MnAg3 (space group P4/mmm), +3.6% shear strain between [110] and [001] / r2SCAN / average DOS within approximately ±0.4 eV of the Fermi level 0.407 states/eV per atom / maximum spin magnetic moment on a single atom 4.271 μ_B
CaAu4In2 (space group I4/mmm) / PBEsol / average DOS within approximately ±0.2 eV of the Fermi level 0.290 states/eV per atom
Cs6H4ClF (space group C2/m) / HSE06 / calculated band-gap energy 3.8 eV
Sc4AsS4 (space group C2/m), uniaxial strain ∥ [100]: +4.5% / MACE-MPA-0 (machine-learned potential) / volume per atom 21 Å³ per atom
PtNiCu2Al6 (space group P3m1), -0.5% equibiaxial strain in (0001) / PET-OMat-S (machine-learned potential) / strain-induced change in total energy 0.607 meV per atom / average in-plane stress (tensile positive) -1.314 GPa
Sn6Si3C (space group I-4m2), at p = 4 GPa / r2SCAN / average DOS within approximately ±0.2 eV of the Fermi level 0.175 states/eV per atom
TlGeTe3 (space group P-31m) / rev-vdW-DF2 / average DOS within approximately ±0.2 eV of the Fermi level 0.512 states/eV per atom
Ba2MgP2 (space group Cmc2_1) / PET-MAD-S 1.6 (machine-learned potential) / wavenumber of the lowest-lying optical phonon at the Brillouin zone centre (negative if imaginary) 62.30 cm-1
Pd8Mn (space group I4/mmm), magnetic moments reversed on every other (001) plane / HSE06 (remark: doubtful: it includes the strain energy of another functional's geometry) / energy difference ΔE with respect to the ferromagnetically initialised state 228.6 meV per Mn atom
WNi3 (space group Pmmn) / TPSS / average DOS within approximately ±0.4 eV of the Fermi level 0.678 states/eV per atom
Mg2ZnBN3 (space group P6_3/mmc), -2.25% biaxial strain in (0001), no Poisson relaxation / HSE06 / mean nearest-neighbour (NN) spacing 1.718 Å / smallest first-neighbour distance of magnesium 2.070 Å / longest Mg–neighbour distance in the first coordination sphere 2.086 Å
BTe (space group P-3m1) / PET-OMat-S+D3(BJ) (machine-learned potential) / volume per atom 20 Å³ per atom
Ba2PtNiO6 (space group Fm-3m) / AM05 / average DOS within approximately ±0.2 eV of the Fermi level 0.791 states/eV per atom / spin polarisation in the vicinity of the Fermi level -72.49 % / maximum spin magnetic moment on a single atom 1.585 μ_B
CoRuF6 (space group P312) / MACE-MPA-0 (machine-learned potential) (remark: without LO-TO splitting) / top zone-centre optical mode 553 cm-1
VPt2S6 (space group R-3), magnetic moments reversed on every other (10-11) plane / rVV10 / maximum spin magnetic moment on a single atom 1.137 μ_B
CBrN (space group P4/nmm), at p = 1 GPa / LDA / wavenumber of the lowest-lying optical phonon at the Brillouin zone centre (negative if imaginary) 77.94 cm-1